Cr1 Nb1 O10 S2 in P4, no. 75 | DFT-PBE (remark: doubtful: it includes the strain energy of another functional's geometry) | heat of formation -1.58 eV per atom
Mg1 Os2 Sc1 Y4 in R-3m, no. 166 | optB88-vdW (remark: doubtful: it includes the strain energy of another functional's geometry) | heat of formation -0.11 eV per atom